Relaxed structures from a DFT study of Ca on Al's site next to Ga on Al's site in Al2O3 (R-3c)

They can include metastable forms, forms that only their symmetry keeps from distorting, and reference structures, such as a clean host or a free molecule. Many lattices were held, and may come from another functional. Learned potentials proposed many of the starting structures, and made any amorphous part.

A supercell with the defect (74 Al, 1 Ca, 1 Ga and 114 O atoms, net moment 1 μB), relaxed in HSE06:
190
Lattice="4.7596 10.9917 -4.3321 7.1393 -9.6178 -4.3321 -11.8989 -1.374 -4.3321" pbc="T T T"
Al -0.002 -0.001 -11.073
Al -0.009 -2.739 -10.582
Al -2.377 1.36 -10.59
Al 2.379 1.37 -10.588
O -3.111 -5.383 -9.75
O -0.917 -4.136 -9.774
O -3.103 -2.86 -9.758
O 1.655 -2.861 -9.753
O -0.727 -1.25 -9.76
O 4.036 -1.263 -9.752
O -3.312 -0.004 -9.77
O 1.465 0 -9.754
O 6.228 -0.001 -9.764
O -0.711 1.285 -9.786
O 4.032 1.26 -9.75
O -3.106 2.857 -9.762
O -0.927 4.123 -9.756
O 1.654 2.846 -9.746
O -3.126 5.371 -9.744
Al -4.752 -5.493 -8.9
Al -0.009 -5.484 -8.904
Al 2.384 -1.372 -8.905
Al 7.137 -1.377 -8.902
Al -4.762 2.741 -8.942
Al 4.751 2.747 -8.902
Al 0.002 2.752 -8.92
Al -2.411 6.864 -8.909
Al -2.383 -1.372 -8.839
Al -4.774 -0.009 -8.453
Al -4.757 -8.243 -8.415
Al -2.372 -4.109 -8.425
Al 2.374 -4.119 -8.425
Al 0.004 0.005 -8.441
Al 4.762 0.001 -8.424
Al 9.526 -0.004 -8.414
Al -2.385 4.139 -8.444
Al 2.374 4.103 -8.423
Al -4.766 8.249 -8.417
O -1.591 -2.667 -7.651
O -3.92 -1.395 -7.664
O -1.649 -0.009 -7.682
O -3.839 -9.623 -7.593
O -6.41 -8.36 -7.597
O -1.666 -8.354 -7.578
O -4.032 -6.767 -7.58
O 0.714 -6.749 -7.575
O -6.221 -5.507 -7.593
O -1.465 -5.497 -7.58
O 3.313 -5.499 -7.589
O -4.039 -4.254 -7.596
O 0.737 -4.241 -7.586
O 5.503 -4.219 -7.573
O -6.42 -2.635 -7.584
O 3.13 -2.642 -7.597
O 7.875 -2.632 -7.585
O 0.948 -1.372 -7.597
O 5.688 -1.371 -7.592
O 10.442 -1.376 -7.588
O -6.421 -0.1 -7.588
O 3.123 -0.115 -7.585
O 7.87 -0.111 -7.599
O -4.058 1.508 -7.627
O 0.739 1.487 -7.586
O 5.489 1.487 -7.595
O 10.251 1.486 -7.596
O -6.248 2.747 -7.594
O 3.303 2.742 -7.582
O 8.064 2.743 -7.593
O -1.447 2.784 -7.604
O -4.045 4.019 -7.596
O 0.729 4.004 -7.574
O 5.482 4.013 -7.578
O -6.414 5.606 -7.591
O -1.663 5.604 -7.573
O 3.103 5.592 -7.579
O -3.84 6.873 -7.579
O -6.411 8.132 -7.581
O -1.652 8.136 -7.58
O -4.031 9.731 -7.577
O 0.906 6.842 -7.532
Al -4.759 -2.763 -6.764
Al 0.008 -2.741 -6.754
Al -2.366 1.425 -6.847
Al -7.136 -6.877 -6.749
Al -2.391 -6.867 -6.733
Al 2.35 -6.833 -6.708
Al 4.77 -2.734 -6.736
Al 9.522 -2.742 -6.733
Al -7.168 1.367 -6.74
Al 2.391 1.364 -6.744
Al 7.14 1.369 -6.749
Al -4.772 5.504 -6.743
Al -0.013 5.479 -6.729
Al 4.756 5.495 -6.741
Al -2.386 9.615 -6.736
Al -4.771 -5.487 -6.253
Al -0.015 -5.486 -6.257
Al -7.129 -1.369 -6.266
Al 2.388 -1.396 -6.259
Al 7.151 -1.368 -6.251
Al 0.017 2.738 -6.262
Al 4.759 2.75 -6.263
Al -9.524 2.764 -6.256
Al -4.85 2.756 -6.323
Al 2.366 6.849 -6.259
Al -2.376 6.873 -6.263
Al 7.134 6.868 -6.258
Al 2.374 -9.6 -6.227
Al 4.77 -5.484 -6.222
Ca -2.41 -1.295 -5.965
O -3.146 2.744 -5.561
O 6.385 0.117 -5.453
O 4.039 -9.732 -5.433
O 1.639 -8.127 -5.391
O 6.405 -8.147 -5.448
O -0.924 -6.872 -5.413
O 3.845 -6.867 -5.417
O -3.12 -5.651 -5.406
O 1.649 -5.614 -5.412
O 6.422 -5.613 -5.41
O -5.579 -4.041 -5.432
O -0.731 -4.011 -5.415
O 4.052 -4.016 -5.41
O -3.459 -2.99 -5.375
O 1.543 -2.809 -5.43
O -8.064 -2.736 -5.409
O 6.223 -2.745 -5.418
O -10.24 -1.484 -5.399
O -5.472 -1.455 -5.422
O -0.432 -1.509 -5.37
O 4.04 -1.491 -5.419
O -7.877 0.113 -5.414
O 1.71 0.122 -5.416
O -3.297 0.574 -5.383
O -10.439 1.371 -5.417
O -5.744 1.414 -5.413
O -0.908 1.353 -5.442
O 3.851 1.384 -5.415
O -7.892 2.648 -5.41
O 1.657 2.635 -5.413
O 6.403 2.639 -5.436
O -5.5 4.236 -5.427
O -0.734 4.222 -5.41
O 4.024 4.233 -5.418
O -3.301 5.491 -5.417
O 1.454 5.483 -5.401
O 6.211 5.492 -5.421
O -0.736 6.75 -5.404
O 4.024 6.758 -5.424
O 6.419 8.349 -5.402
O 1.647 8.351 -5.426
O 3.839 9.603 -5.41
Al 4.764 -8.246 -4.569
Al -2.385 -4.175 -4.564
Al 2.408 -4.141 -4.57
Al -9.522 -0.003 -4.567
Al 0.093 0.003 -4.574
Al 4.761 -0.003 -4.582
Al 2.382 4.118 -4.571
Al 4.764 8.235 -4.568
Al -4.873 0.057 -4.527
Al -2.354 4.193 -4.527
Al 2.373 -6.88 -4.08
Al -4.776 -2.798 -4.103
Al 0.056 -2.749 -4.093
Al 4.767 -2.749 -4.088
Al -7.182 1.406 -4.089
Al 2.405 1.378 -4.097
Al 0.021 5.505 -4.084
Al 4.746 5.5 -4.1
Ga -2.339 1.363 -3.904
O 3.111 -5.395 -3.254
O -1.652 -2.866 -3.278
O -3.998 -1.236 -3.322
O -1.418 -0.105 -3.264
O 0.733 1.259 -3.256
O 3.102 5.385 -3.256
O 0.932 -4.131 -3.243
O 3.127 -2.871 -3.234
O 0.782 -1.269 -3.201
O -6.244 0.016 -3.242
O 3.31 0.004 -3.247
O -4.102 1.293 -3.176
O -1.619 2.926 -3.238
O 3.1 2.862 -3.248
O 0.925 4.122 -3.243
Al -2.384 -1.422 -2.386
Al 2.413 -1.381 -2.393
Al 0.038 2.749 -2.385
Al 0.029 -0.035 -1.912
